DFT results

- Pb2CaSbBr2Cl [P4/mmm]: PBEsol stiffness matrix element C33 76.71 GPa, stiffness matrix element C44 8.58 GPa, Poisson's ratio νH in the Hill approximation 0.325, polycrystalline longitudinal sound velocity 3.116 km/s, polycrystalline transverse sound velocity 1.586 km/s, elastic Debye temperature θD 165.2 K
- Y2Ni2Te [P-6m2, No. 187], ε_biax = +2% in the (0001) plane: r2SCAN lattice parameter a 4.105 Å, unit-cell edge length c 7.776 Å, density 6.187 g cm⁻³, mean nearest-neighbour distance 2.765 Å, shortest center-to-vertex distance in the Te coordination polyhedron 3.188 Å, largest Te–ligand distance in the first coordination shell 3.188 Å